Calculated properties

1. rearranged, initially bare monoclinic ZrO2(001) surface at an adsorbed HF coverage of 11.2 nm⁻², removal of one surface atom as H2O(g), 1.07 nm² surface cell: r2SCAN+rVV10 (remark: not checked against measurements; a rebuilt layer, which a real surface needn't reach; an upper bound) E_removal (easiest site found, any ligands from the surface) 1.03 eV
2. GaAs(110) + 13.3 Cl/nm² (adsorbed on the bare surface), removal of one surface atom as GaCl3(g), 1.35 nm² surface cell: r2SCAN+rVV10 (remark: not checked against measurements; a rebuilt layer, which a real surface needn't reach; an upper bound) E_removal (easiest site found, any ligands from the surface) 0.93 eV
3. partially Cl-substituted Ge(100)-(2×1) with one OH and one H per dimer and all OH on the same side of the row, 2.3 OH nm⁻² exchanged for Cl, removal of one surface atom as GeCl(g), 1.28 nm² surface cell: r2SCAN+rVV10 (remark: not checked against measurements; an upper bound) E_removal (easiest site found, any ligands from the surface) 4.87 eV
4. InP(110) + 12.2 I/nm² (adsorbed on the bare surface), removal of one surface atom as PI3(g), 1.47 nm² surface cell: r2SCAN+rVV10 (remark: not checked against measurements; a lower structure may exist; a rebuilt layer, which a real surface needn't reach; an upper bound) E_removal (easiest site found, any ligands from the surface) 1.70 eV
5. initially bare 4H-SiC(11-20), after adsorbing 0.9 HBr per nm², removal of one surface atom as SiBr(g), 1.07 nm² cell: HSE06//r2SCAN+rVV10 (remark: not checked against measurements; an upper bound) E_removal (easiest site found, any ligands from the surface) 8.53 eV
6. fluorinated bixbyite Y2O3(111) (3.1 bridging F/nm²) after adsorption of 2.1 HF/nm², removal of one surface atom as YF3(g), 1.94 nm² surface cell: RPBE//r2SCAN+rVV10 (remark: not checked against measurements; an upper bound) E_removal (easiest site found, any ligands from the surface) 5.46 eV
7. initially bare rutile GeO2(110), after replacing 3.7 O per nm² by 2 F each, removal of one surface atom as GeF4(g), 1.07 nm² cell: rev-vdW-DF2//r2SCAN+rVV10 (remark: not checked against measurements; an upper bound; sensitive to the slab's thickness) E_removal (easiest site found, any ligands from the surface) 2.96 eV
8. reconstructed amorphous Si3N4 containing F and NH, after uptake of 3.4 HF per nm², removal of one surface atom as NH3(g), 1.16 nm² surface cell: RPBE//r2SCAN+rVV10 (remark: not checked against measurements; a rebuilt layer, which a real surface needn't reach; an upper bound; one patch of a glass that a learned potential made) E_removal (easiest site found, any ligands from the surface) 0.34 eV
9. initially bare diamond(100), with symmetric dimers (2×1), after adsorbing 4.0 HCl per nm², removal of one surface atom as CCl2(g), 1.01 nm² surface cell: rev-vdW-DF2//r2SCAN+rVV10 (remark: not checked against measurements; an upper bound; r2SCAN+rVV10's magnetism here may be an artefact) E_removal (easiest site found, any ligands from the surface) 9.24 eV
10. initially bare tetragonal SrTiO3(001), TiO2-ended, after replacing 7.4 O per nm² by 2 F each, removal of one surface atom as TiF4(g), 1.21 nm² cell: RPBE//r2SCAN+rVV10 (remark: not checked against measurements; a rebuilt layer, which a real surface needn't reach; an upper bound; the slab may be too thin) E_removal (easiest site found, any ligands from the surface) 2.71 eV
11. O/NiSi(010) (coverage 7.1 atoms nm⁻², clean starting surface, Pnma cell with b shortest), removal of one surface atom as SiO(g), 1.13 nm² surface cell: rev-vdW-DF2//r2SCAN+rVV10 (remark: not checked against measurements; a rebuilt layer, which a real surface needn't reach; an upper bound; the starting surface has a lower form) E_removal (easiest site found, any ligands from the surface) 4.00 eV
12. GaN(10-10):OH,H (one OH per top Ga, one H per top N) + 8.1 HCl nm⁻², removal of one surface atom as GaCl3(g), 0.99 nm² surface cell: RPBE//r2SCAN+rVV10 (remark: not checked against measurements; a rebuilt layer, which a real surface needn't reach; an upper bound) E_removal (easiest site found, any ligands from the surface) 0.02 eV
13. initially bare Si(111), with adatoms and rest atoms (2×2), after adsorbing 0.7 HCl per nm², removal of one surface atom as SiCl(g), 1.53 nm² cell: r2SCAN+rVV10 (remark: not checked against measurements; a rebuilt layer, which a real surface needn't reach; an upper bound) E_removal (easiest site found, any ligands from the surface) 6.34 eV
14. initially clean cubic TaN(100) with 7.8 nm⁻² of N replaced, each by 3 F, removal of one surface atom as Ta(g), 0.77 nm² surface cell: r2SCAN+rVV10 (remark: not checked against measurements; a rebuilt layer, which a real surface needn't reach; an upper bound; r2SCAN+rVV10's magnetism here may be an artefact; the slab may be too thin; the starting surface has a lower form) E_removal (easiest site found, any ligands from the surface) 10.70 eV
15. initially bare Si0.5Ge0.5(100), with buckled dimers (p(2×2)), after adsorbing 13.1 O per nm², removal of one surface atom as Si(g), 1.23 nm² cell: RPBE//r2SCAN+rVV10 (remark: not checked against measurements; a rebuilt layer, which a real surface needn't reach; an upper bound; one random arrangement of the alloy) E_removal (easiest site found, any ligands from the surface) 5.80 eV
16. clean Ag(100) surface after uptake of 18.1 O atoms/nm², removal of one surface atom as AgO(g), 1.33 nm² surface cell: RPBE//r2SCAN+rVV10 (remark: not checked against measurements; a rebuilt layer, which a real surface needn't reach; an upper bound; the slab may be too thin) E_removal (easiest site found, any ligands from the surface) 2.02 eV